Formula  Space group  Case  Functional  Remark  Result
strontium gold silicide SrAuSi  P-6m2, No. 187  Pb incorporated on the Si sublattice, 1/8 substitution  r2SCAN  -  density of states N(E) averaged over approximately EF ± 0.4 eV 0.503 states/eV per atom
ordered In0.25Al0.75P0.5As0.5  P3m1, No. 156  S incorporated on the P sublattice (next to 1 Al and 3 In), 1/18 substitution  HSE06  doubtful: it includes the strain energy of another functional's geometry  energy of substitution 0.49 eV
Mo-Pt-Cu compound MoPt3Cu2  P4/mmm, No. 123  (1 1 0) slab, 11.7 Å thick  EAM (force field)  -  surface energy σ 2.34 J m-2
VPd5Au2  I4/mmm  -  HSE06  doubtful: it includes the strain energy of another functional's geometry  E_form -0.23 eV per atom
CoSb2O3Br2  -  F incorporated on the O sublattice (site 2 of 2) in a sheet, 1/12 substitution  r2SCAN  not the ground state; doubtful  work function φ 3.78 eV
In5GaS8  I-4  neutral In vacancy (6-fold site), 28-atom cell, from the pure elements  MACE-MPA-0 (machine-learned potential)  -  ΔEf 0.12 eV
Cr-Ru compound Cr8Ru5  R-3m, No. 166  (10-11) slab, 11.8 Å thick  mBEEF  doubtful: it includes the strain energy of another functional's geometry  surface energy σ 2.88 J m-2
pseudowollastonite-type SrSiO3  -  Ni incorporated on the Si sublattice (site 2 of 2), 1/6 substitution  r2SCAN+rVV10  -  net spin magnetic moment per cell 4 Bohr magnetons; highest spin moment of any atom 2.033 Bohr magnetons
Fe2PtNi6  C2/m  -  MACE-MPA-0 (machine-learned potential)  -  E_form -0.10 eV per atom
ZrTiZnGa  I-4m2  Nb substituting for Zr, 1 in 8  HSE06  -  density of states N(E) averaged over approximately EF ± 0.4 eV 0.570 states/eV per atom
WSi3C4  Cm  (010) surface, 4.6 Å film  HSE06  -  theoretical minimum vertical band gap 0.601 eV
Co-Cu-Ag-Al compound CoCuAgAl2  Cmcm, No. 63  -  PBEsol  -  theoretical Eg 0.00 eV